First-principles data

Crystal; Space group; Functional; Result
C15H15N3O5Zn; P-1; r2SCAN+rVV10; "average N Bader charge -1.34 e; average H Bader charge 0.11 e; average Zn Bader charge 1.37 e; average C Bader charge 0.49 e; average O Bader charge -1.27 e"
ordered Ba0.5Ca0.5Ag2; P6/mmm; r²SCAN; "average Ba Bader charge 1.28 e; average Ca Bader charge 1.38 e; average Ag Bader charge -0.67 e"
InCu; C2/m; r²SCAN; "average Cu Bader charge -0.23 e; average In Bader charge 0.23 e"
K2SnTeO6; R3; r²SCAN; "average K Bader charge 0.87 e; average Sn Bader charge 2.54 e; average Te Bader charge 3.37 e; average O Bader charge -1.27 e"
AlZn2Cu6; C2/m; r²SCAN; "average Cu Bader charge -0.27 e; average Zn Bader charge 0.09 e; average Al Bader charge 1.43 e"
Cu4CsSe3; P4/mmm; r²SCAN; "average Cs Bader charge 0.78 e; average Cu Bader charge 0.42 e; average Se Bader charge -0.82 e"
PdSc2Se; Cmcm; r²SCAN; "average Sc Bader charge 1.61 e; average Pd Bader charge -1.74 e; average Se Bader charge -1.48 e"
Li4PbPdO6; C2; r²SCAN; "average Li Bader charge 0.91 e; average Pb Bader charge 2.05 e; average Pd Bader charge 1.43 e; average O Bader charge -1.19 e"
Sn2Ni2Ca; C2/m; r²SCAN; "average Ca Bader charge 1.43 e; average Ni Bader charge -0.58 e; average Sn Bader charge -0.13 e"
NpCa2NaO6; R3; r²SCAN; "average Na Bader charge 0.88 e; average Ca Bader charge 1.61 e; average Np Bader charge 2.87 e; average O Bader charge -1.16 e"
Ti4BC2; Cmcm; r²SCAN; "average Ti Bader charge 1.50 e; average B Bader charge -1.94 e; average C Bader charge -2.03 e"
Zr2CAs; P6_3/mmc; r²SCAN; "average Zr Bader charge 1.81 e; average C Bader charge -2.16 e; average As Bader charge -1.46 e"